Simulation summary

Mg2AuZn3 (space group Fmmm), neutral V_Mg center (next to 4 Au, 2 Mg and 8 Zn), 36-atom simulation cell, with respect to the elemental phases
functional: MACE-MPA-0 (machine-learned potential)
defect formation energy: 1.08 eV

MgZr2 (space group C2/m), Hf_Zr center, 1/24 substitution
functional: MACE-MPA-0 (machine-learned potential)
substitutional energy: 0.01 eV

La4RuGa2 (space group P1)
functional: DFT-PBEsol
density of states N(E) averaged over approximately E_F ± 0.4 eV: 0.889 states/eV per atom

ordered Sr0.5Ca0.5CrO4 (space group I-4m2), neutral V_Cr center (site 2 of 2), 36-atom simulation cell, with respect to the elemental phases
functional: optPBE-vdW
remark: doubtful: it includes the strain energy of another functional's geometry
defect formation energy: 14.77 eV

Ti2Co3Ga (10-10) surface (space group P-3m1), slab thickness = 3.5 Å
functional: WC
remark: doubtful: it includes the strain energy of another functional's geometry
surface energy γ: 2.74 J/m2

BaCdP2O7 (barium cadmium pyrophosphate) (space group P-1), neutral P_Cd center, simulation box of 44 atoms
functional: OFR2
net μ_spin per cell: 1 μB
largest atomic spin magnetic moment: 0.404 μB

CoPdAs6 (space group C2/m)
functional: TASK
remark: doubtful
density of states N(E) averaged over approximately E_F ± 0.4 eV: 0.352 states/eV per atom

Mg3Ag2Al7 (space group R-3m), neutral Mg vacancy (20-fold site), 48-atom cell, from the pure elements
functional: DFT-HSE06
remark: doubtful: it includes the strain energy of another functional's geometry
defect formation energy: 1.04 eV